First-principles data

Q: What does r2SCAN give for Mo4Na3O12 (space group Im-3)?
A: The volume is 11.8 Å³/atom.

Q: What does B3LYP give for Al3AuPd2Ti3Li2 (space group Imm2)?
A: The volume is 15.8 Å³/atom.

Task: estimate the r2SCAN result for NbTaO5 (space group P-1) (remark: with a line 85% as strong at 160 cm⁻¹).
Answer: strongest Raman line between 120 and 400 cm⁻¹ 243 cm⁻¹

Q: What does r2SCAN give for FeCo2Ni3 (space group Cmmm)?
A: The theoretical band gap is 0.00 eV.

Task: estimate the HSE06 result for Al2O3 (aluminium oxide) (space group R3m).
Answer: formation energy -3.05 eV/atom
Experimentally, Al2O3 (α, R-3c) has a formation enthalpy of -1669.8 kJ/mol (298 K).

Q: What does phonons alone in r2SCAN, at 300 K give for NiAlSi (space group F-43m)?
A: The mean free path of electrons at 300 K in r2SCAN is 14.2 nm.

Task: estimate the r2SCAN result for Na6Be3B4O12 (space group R3c).
Answer: formation energy -2.45 eV/atom

Task: estimate the r2SCAN+rVV10 result for NbTaLi2O4 (100) (space group Pmma) (remark: may be polar).
Answer: surface energy 1.18 J/m2

Q: What does r2SCAN give for Bi2Ir (space group P21/c)?
A: The shear modulus is 56 GPa and the Young's modulus is 143 GPa.

Q: What does G0W0@r2SCAN give for Ta3ReC2 (space group P4mm)?
A: The lifetime of electrons at 2 eV by G0W0 is 11.5 fs, the inelastic mean free path of electrons at 2 eV by G0W0 is 4.0 nm, the inelastic mean free path of electrons at 5 eV by G0W0 is 0.8 nm, the lifetime of holes at 2 eV by G0W0 is 12.9 fs and the inelastic mean free path of holes at 2 eV by G0W0 is 4.5 nm.

Q: What does r2SCAN give for CdMgP4 (10-2) (space group Pc)?
A: The surface energy is 0.68 J/m2.

Task: estimate the r2SCAN result for Mn10FeGe9N20 (space group I-4).
Answer: density 5.47 g/cm³, energy above competing phases 27 meV/atom, cohesive energy 4.57 eV/atom and states at Fermi level 0.23 per eV per atom

Task: estimate the HSE06 result for GaP (space group P42/mnm).
Answer: theoretical band gap 1.86 eV
Measurements on GaP (F-43m) find a band gap of 2.25 eV (p-type).

Task: estimate the r2SCAN+U, with HSE06's ε∞ result for Na3CaFe2P3O12 (space group C2/c).
Answer: highest vibration at Γ, with the longitudinal shift 1190 cm⁻¹ and polar coupling factor 1/ε∞ − 1/ε0 0.277

Q: What does r2SCAN+rVV10 give for Ag2PbSe3 (space group Cmc21)?
A: The formation energy is -0.13 eV/atom.

Q: What does r2SCAN give for Ta2Sn2O9 (space group C2/c)?
A: The shear modulus is 83 GPa and the Young's modulus is 212 GPa.

Task: estimate the r2SCAN+D4 result for the (0001) surface of MoNF (space group P63mc).
Answer: surface energy 0.19 J/m2

Q: What does r2SCAN give for IrBaLiF6 (space group P-31c)?
A: The shear modulus is 16 GPa and the Young's modulus is 43 GPa.

Q: What does r2SCAN, with independent particles give for WTaB2 (space group Amm2)?
A: The film's extinction coefficient k at 193 nm is 2.33, the film's refractive index n at 193 nm is 2.20 and the thickness for an optical density of 3 at 193 nm is 45 nm.

Task: estimate the r2SCAN+rVV10 result for Pd2K4TeSe2S (011) (space group Pmm2).
Answer: surface energy 0.37 J/m2

Q: What does r2SCAN give for Sn7TiMg8N16 (space group P1) (remark: without LO-TO splitting)?
A: The highest zone-center phonon frequency is 734 cm-1.

Task: estimate the HSE06 result for AlBa2RbTe4 (space group Pnma).
Answer: theoretical least direct gap 2.99 eV

Q: What does r2SCAN give for MnNaTe2 (space group Pc)?
A: The net magnetic moment is 0.00 μB/atom.

Task: estimate the r2SCAN+rVV10 result for CuCsTeS3 (space group P213).
Answer: density 3.73 g/cm³, energy above competing phases 7 meV/atom and cohesive energy 3.33 eV/atom

Task: estimate the r2SCAN+rVV10 result for Te2Se (space group C2/m).
Answer: width of the hyperbolic range of photon energy 0.91 eV, chroma C* 0.0, lightness L* 96, redness a* 0.00, yellowness b* 0.0 and least plasma energy over polarisations 1.69 eV

Q: What does derived from AMSET without the carriers' screening of phonons (r2SCAN's bands fitted to HSE06's, with spin-orbit coupling), and from the phonons' Boltzmann equation (r2SCAN) give for Ga3Hg2Cu3Si4Te16 (space group P-4) (temperature: 300)?
A: The peak figure of merit with electrons at 600 K for the lattice scaled from 300 K is 0.49.

Q: What does r2SCAN give for Al4Mg3C4Se (space group R-3m)?
A: The volume is 12.7 Å³/atom.

Q: What does r2SCAN+DMFT at 600 K with no U on the anions give for Ni7O8 (space group Cmmm) (double counting: following, bands: r2scan, kelvin: 600, wavelength: 633) (remark: as a metal, which may be false)?
A: The gap of the paramagnet in DMFT's optics is 0.0 eV, the reflectance at 633 nm by DMFT is 16 %, the absorption coefficient at 633 nm by DMFT is 13.6 per μm, the weight of the conductivity under 0.5 eV by DMFT, as a share of the bands' is 6 %, the solar absorptance of a metal's flat surface by DMFT is 81 % and the daylight transmittance of a metal's 10 nm film by DMFT is 74 %.

Q: What does r2SCAN give for Y3N2 (space group Pnma)?
A: The volume is 18.3 Å³/atom.

Q: What does r2SCAN+rVV10 give for WNiSe2Cl2 (0001) (space group P3m1)?
A: The surface energy is 0.15 J/m2.

Task: estimate the r2SCAN result for Zn3Li2GeP4 (110) (space group P-42m).
Answer: surface energy 0.70 J/m2

Task: estimate the HSE06 result for IrBO3 (space group R-3c).
Answer: theoretical least direct gap 3.56 eV